Calculated properties

Li2NiF4 (space group I4/mmm), compare: mixture; PBE; volume per atom (PBE) 10.20 Å3/atom; energy of formation calculated with the PBE functional -2.391 eV per atom; max. atomic moment μ_max (PBE) 1.57 μB